m-zirconium(IV) oxide, complex of a missing O atom and a Sc-for-Zr substitution, charge 0, spin 1/2, on the O site with 3 Zr at a mean 2.09 Å, about C1 symmetry, nucleus: O with 2 Zr at 2.03 to 2.06 Å and 1 Sc at 2.13 Å, 3.62 Å from the atom with the most spin | PBEsol on HSE06 geometries | isotropic ¹⁷O hyperfine coupling a -7.77 MHz | axial ¹⁷O hyperfine coupling b (A∥ = a + 2b) -1.89 MHz | quadrupole coupling eQVzz/h of ¹⁷O 0.78 MHz | net spin on the atom (in its Voronoi cell) 0.032 electrons
alpha-aluminum(III) oxide (R-3c, no. 167), Ni-for-Al substitution, charge 0, spin 1/2, about C1 symmetry, nucleus: O with 3 Al at 1.88 to 2.00 Å and 1 Ni at 1.89 Å, 1.89 Å from the atom with the most spin | PBEsol on HSE06 geometries | isotropic ¹⁷O hyperfine coupling a -1.31 MHz | axial ¹⁷O hyperfine coupling b (A∥ = a + 2b) 1.92 MHz | quadrupole coupling eQVzz/h of ¹⁷O -4.88 MHz | net spin on the atom (in its Voronoi cell) -0.020 electrons
β-gallium sesquioxide (C2/m, no. 12), K-for-Ga substitution, charge +1, spin 3/2, on the Ga site with 4 O at a mean 1.84 Å, about C1 symmetry, nucleus: O with 2 Ga at 1.98 to 1.99 Å and 1 K at 2.22 Å, with the most spin | r2SCAN on HSE06 geometries (remark: a lower, rearranged state exists; in a test radical the isotropic part was over 25% off the all-electron value) | isotropic ¹⁷O hyperfine coupling a -33.6 MHz | axial ¹⁷O hyperfine coupling b (A∥ = a + 2b) -41.9 MHz
MgO (magnesium monoxide), Os-for-Mg substitution, charge +1, spin 1/2, about D4h symmetry, nucleus: O with 6 Mg at 2.07 to 2.11 Å, 4.69 Å from the atom with the most spin, mean of 8 alike | DD-PBE0 on HSE06 geometries | isotropic ¹⁷O hyperfine coupling a -0.50 MHz | axial ¹⁷O hyperfine coupling b (A∥ = a + 2b) -0.25 MHz | quadrupole coupling eQVzz/h of ¹⁷O -0.12 MHz | net spin on the atom (in its Voronoi cell) 0.001 electrons
monoclinic hafnium(IV) oxide, Rh-for-Hf substitution, charge +2, spin 3/2, about C1 symmetry, nucleus: O with 3 Hf at 2.16 to 2.21 Å, 2.85 Å from the atom with the most spin | DFT-HSE06 (remark: a lower, rearranged state exists) | isotropic ¹⁷O hyperfine coupling a -16.4 MHz | axial ¹⁷O hyperfine coupling b (A∥ = a + 2b) -40.0 MHz | quadrupole coupling eQVzz/h of ¹⁷O -12.8 MHz | field-gradient asymmetry η 0.04 | net spin on the atom (in its Voronoi cell) 0.776 electrons | net s spin on the atom (in its PAW sphere) 0.012 electrons
HfZrO4 (hafnium zirconate) (Pc, no. 7), complex of a Sc-for-Hf substitution and a N-for-O substitution, polar orthorhombic phase, Hf and Zr in alternate (001) planes, charge +1, spin 1/2, on the O site with 2 Hf and 1 Zr at a mean 2.11 Å, about C1 symmetry, nucleus: O with 2 Hf at 2.12 to 2.29 Å and 2 Zr at 2.16 to 2.19 Å, 2.52 Å from the atom with the most spin | PBEsol on HSE06 geometries | isotropic ¹⁷O hyperfine coupling a -5.36 MHz | axial ¹⁷O hyperfine coupling b (A∥ = a + 2b) -3.25 MHz | quadrupole coupling eQVzz/h of ¹⁷O -1.44 MHz | net spin on the atom (in its Voronoi cell) 0.018 electrons
rutile germanium(IV) oxide (P42/mnm, no. 136), Zn-for-Ge substitution, charge +1, spin 3/2, about C2h symmetry, nucleus: O with 3 Ge at 1.87 to 1.92 Å, 2.54 Å from the atom with the most spin, mean of 4 alike | DD-PBE0 on HSE06 geometries | isotropic ¹⁷O hyperfine coupling a -1.11 MHz | axial ¹⁷O hyperfine coupling b (A∥ = a + 2b) -2.15 MHz | quadrupole coupling eQVzz/h of ¹⁷O 7.44 MHz | net spin on the atom (in its Voronoi cell) 0.031 electrons
alpha-quartz silicon(IV) oxide, complex of a S-for-O substitution and a C-for-Si substitution, charge -1, spin 1/2, about C1 symmetry, nucleus: O with 1 C at 1.36 Å and 1 Si at 1.63 Å, 1.36 Å from the atom with the most spin | DD-PBE0 on HSE06 geometries (remark: a lower, rearranged state exists) | isotropic ¹⁷O hyperfine coupling a -13.4 MHz | axial ¹⁷O hyperfine coupling b (A∥ = a + 2b) -17.6 MHz | quadrupole coupling eQVzz/h of ¹⁷O -9.35 MHz | net spin on the atom (in its Voronoi cell) 0.087 electrons
hexagonal La2O3 (P-3m1), Zr on La's site next to interstitial O, charge +2, spin 1/2, about C1 symmetry, nucleus: O with 1 O at 1.33 Å, 1 Zr at 2.33 Å and 3 La at 2.57 to 2.97 Å, part of the defect and with the most spin | r2SCAN on HSE06 geometries (remark: in a test radical the isotropic part was over 25% off the all-electron value) | isotropic ¹⁷O hyperfine coupling a -64.8 MHz | axial ¹⁷O hyperfine coupling b (A∥ = a + 2b) -78.0 MHz
ZnO (zinc monoxide), complex of a N-for-O substitution and a Cu-for-Zn substitution, charge -1, spin 1/2, about C3v symmetry, nucleus: O with 3 Zn at 1.95 Å and 1 Cu at 2.04 Å, 2.04 Å from the atom with the most spin, mean of 3 alike | PBEsol on HSE06 geometries | isotropic ¹⁷O hyperfine coupling a -8.79 MHz | axial ¹⁷O hyperfine coupling b (A∥ = a + 2b) -6.31 MHz | quadrupole coupling eQVzz/h of ¹⁷O 0.76 MHz | net spin on the atom (in its Voronoi cell) 0.038 electrons
rutile titanium(IV) oxide (P42/mnm, no. 136), Ru-for-Ti substitution, charge 0, spin 1, about D2h symmetry, nucleus: O with 3 Ti at 1.95 to 1.98 Å, 4.08 Å from the atom with the most spin, mean of 8 alike | r2SCAN on HSE06 geometries (remark: in a test radical the isotropic part was over 25% off the all-electron value) | isotropic ¹⁷O hyperfine coupling a -0.37 MHz | axial ¹⁷O hyperfine coupling b (A∥ = a + 2b) -0.34 MHz
zircon-type hafnium(IV) silicate, Ni-for-Hf substitution, charge 0, spin 1, about C1 symmetry, nucleus: O with 1 Si at 1.62 Å, 1 Ni at 2.12 Å and 1 Hf at 2.17 Å, 2.12 Å from the atom with the most spin | PBEsol on HSE06 geometries | isotropic ¹⁷O hyperfine coupling a -25.1 MHz | axial ¹⁷O hyperfine coupling b (A∥ = a + 2b) -4.29 MHz | quadrupole coupling eQVzz/h of ¹⁷O 3.46 MHz | net spin on the atom (in its Voronoi cell) 0.046 electrons